Simulation summary

Compound & Space group & System & Method & Remark & Result \\
\hline
reaction RhCp(CO)2* + O* → RhCp(CO)* + CO2* on Rh(211) precovered with 7.9 O per nm² & - & 1.78 nm² cell & RPBE//rev-vdW-DF2 & the layer rearranges into a higher form than its reference, and a lower one may exist; an adsorbate's ring lies on the surface, and has nearly left its metal; the barrier may be too low, as DFT didn't follow the whole path & activation barrier from the separately adsorbed reactants 1.32 eV \\
CuAl2 & I4/mcm & free-standing 0.75 nm thick (101) film, 12 atomic layers, both faces Al-terminated and cut 0.34 Å above the next Cu layer, with 4.3 N atoms/nm² adsorbed in an ordered layer on the top face, 300 K, current along [1-1-1] & PBEsol on rescaled r2SCAN geometries & not checked against measurements; partly reconstructed from the ideal cut & ballistic conductance per width (Fermi level shifted by -0.2 eV) 5.33 G₀/nm; ballistic conductance per width (Fermi level shifted by -0.1 eV) 4.70 G₀/nm; ballistic conductance per width (Fermi level shifted by +0.1 eV) 4.38 G₀/nm; ballistic conductance per width (Fermi level shifted by +0.2 eV) 4.39 G₀/nm \\
sapphire (alumina) & - & interstitial Cu complexed with N replacing O (Cuᵢ–N_{O}), charge +2, spin 1, about C1 symmetry, nucleus: Al with 5 O at 1.81 to 2.03 Å, 1 N at 1.95 Å and 1 Cu at 2.26 Å, 2.26 Å from the atom with the most spin & hybrid DFT (HSE06) & - & quadrupole coupling eQVzz/h of ²⁷Al -6.97 MHz; field-gradient asymmetry η 0.04; net spin on the atom (in its Voronoi cell) -0.005 electrons; net s spin on the atom (in its PAW sphere) -0.002 electrons; net p spin on the atom (in its PAW sphere) -0.003 electrons \\
added Ni atom in a-Ta₂O₅ & - & charge +3, Fermi level at mid-gap, mean over cells' lowest sites & r2SCAN+rVV10 on r2SCAN geometries & not checked against measurements; a learned potential made the glass & solution energy (against bulk Ni) 0.56 eV; solution energy (against a free Ni atom) -4.29 eV \\
tetragonal BaTiO3 & P4mm & Ir on Ba's site & hybrid DFT (HSE06) & the perfect host is probably unstable at 0 K; spin-orbit coupling matters here, and is left out; less sure for a partly filled d or f shell; a charge may not be stable; the host's gap is unsure & transition level above valence band (+3/+2) 1.08 eV; transition level below conduction band (+3/+2) 2.27 eV; transition level above valence band (+2/+1) 1.31 eV; transition level below conduction band (+2/+1) 2.04 eV \\
non-crystalline In–Ga–Zn oxide with [In]:[Ga]:[Zn] = 1:2:1 & - & O atom (of a hydroxyl; neighbours Ga at 1.88 Å (which has 4 O), Ga at 2.04 Å (3 O); H at 0.972 Å; 0.97 Å from the defect) at interstitial H (charge -1; as a hydroxyl; nearest metals Ga at 2.4 Å, Ga at 2.5 Å, In at 3.1 Å, Ga at 3.3 Å and Ga at 3.3 Å) & r2SCAN ΔSCF & a learned potential made the glass; metals trap two of the electrons, and in HSE06 such forms are almost never as stable as charge +1; includes a lasting rearrangement of the glass; without the cell's charged background, about 0.2 eV higher per unit of positive charge & core-level O 1s binding-energy shift (relative to its element's mean in the defect-free film) 1.87 eV \\
P_Ta in a-Ta₄₀W₃₅Si₂₅ & - & mean over sites & RPBE on r2SCAN geometries & not checked against measurements; a learned potential made the glass; only 2 sites gave a value & substitution energy (against bulk P and bulk Ta) 1.06 eV \\
N on O's site with added H near the interface of amorphous Al2O3 on β-Ga2O3(-201) & - & 1.1 Å into the β-Ga2O3 from interface 1 & HISS & one site in one model; the passivant doesn't stay bonded at the defect; its depth differs with its charge; not checked against measurements & binding energy (positive if bound) relative to a free H atom (charge +1 before and after) 3.86 eV \\
amorphous GaZnO_x (Ga/Zn = 1/1) & - & O atom (bonded to 1 Ga and 2 Zn; 3.90 Å from the defect) at interstitial H (charge +1; as a hydroxyl; nearest metals Ga at 2.4 Å, Ga at 2.4 Å, Zn at 2.5 Å, Zn at 2.6 Å and Zn at 2.9 Å) & DFT (r2SCAN) & not checked against measurements; a learned potential made the glass; without the cell's charged background, about 0.2 eV higher per unit of positive charge; with the core hole its sign may differ & initial-state O 1s binding-energy shift (relative to its element's mean in the defect-free film) -0.29 eV; initial-state O 1s binding-energy shift (relative to the same atom without the defect) -0.07 eV \\
Sb_3 on F-terminated TiN(111), F filling every site of the next N layer & - & unreacted with the surface & RPBE & the same calculation in r2SCAN+rVV10 missed its lab check; an idealized termination & energy of the heaped or upright form less the flat-lying form 0.00 eV \\
Aurivillius-phase strontium bismuth tantalate & Cmc2₁, no. 36 & Pt replacing Sr (Pt_{Sr}), in the growth that favours it most, with chemical potentials relative to the elements of 0 eV for Pt and -6.16 eV for Sr & r2SCAN with HSE06 band edges & not checked against measurements & formation energy with Fermi level at valence band top (charge +4) -2.70 eV; formation energy with Fermi level at valence band top (charge +2) -1.03 eV; formation energy with Fermi level at valence band top (charge +1) 0.63 eV; formation energy with Fermi level at valence band top (charge 0) 2.16 eV; formation energy with Fermi level at valence band top (charge -1) 5.39 eV; formation energy with Fermi level at valence band top (charge -2) 7.84 eV \\
gas-phase reaction of Zr(N(CH₃)₂)4 with SiH₄ to form Zr(N(CH₃)₂)3(SiH₃) and HN(CH₃)₂ & - & - & ωB97X-D3(BJ) & - & Zr-Si distance (new bond in the first product) 2.74 Å; Zr-Si Mayer bond order (new bond in the first product) 0.88; Hirshfeld charge on the Zr in the first product 0.56 e; H-N distance (new bond in the second product) 1.01 Å; H-N Mayer bond order (new bond in the second product) 0.98 \\
Ru diffusion along the coincidence interface of Rh(111) with Ti-terminated TiN(111) & - & matched at 16:13 surface cells, rotated by 13.9°, TiN strained by -0.4% and -0.4% & DFT (r2SCAN) & this method missed its lab check; an idealized interface; metastable, as the host can rebuild around the defect; not relaxed in its magnetic state & activation energy in the easiest direction minus the bulk's -0.30 eV; activation energy in the easiest direction minus the bulk's, plus the segregation energy -0.20 eV \\
α-cristobalite SiO2(101) with 4.9 single silanols per nm², then modified (added HCl: 2.5 per nm²) & - & recoil ejection of H3O from the surface, kick along the outward normal to the group H3O as a whole, which has no covalent bonds to the surface and whose O lies 0.99 Å below the highest atom, 1.63 nm² cell at 0 K, one trajectory after a recoil of 1.678 eV, the departing fragment being the kicked atoms with any ligands that hung on them, less any that have broken away & r2SCAN molecular dynamics & may be off, as the trajectory didn't conserve energy well & magnetic moment within the departing fragment's atomic spheres (at 119.89 fs) 0.00 μB; magnetic moment within the departing fragment's atomic spheres (at 146.65 fs) 0.00 μB; magnetic moment within the departing fragment's atomic spheres (at 179.56 fs) 0.00 μB; magnetic moment within the departing fragment's atomic spheres (at 223.36 fs) 0.00 μB \\
reaction Ir(CH2CHCHCH2)(Cp)* + O* → Ir(CH2CHCHCH)(Cp)* + OH* on Ir(100) & - & - & optB88-vdW//rev-vdW-DF2 & the same calculation in rev-vdW-DF2 missed its lab check; the path may rise further; a lower path, on which other bonds change too, may exist; only an estimate, as no saddle converged & activation barrier from the separately adsorbed reactants 0.53 eV \\
nickel & Fm3̄m, no. 225 & open [112̄] step on the (111) surface, unreconstructed, one layer high, from the vicinal (354) surface with terraces 9.8 Å wide & r2SCAN+rVV10 on rescaled PBEsol geometries & this method missed its lab check & step formation energy per period 885 meV; step formation energy per length 208.3 meV/Å \\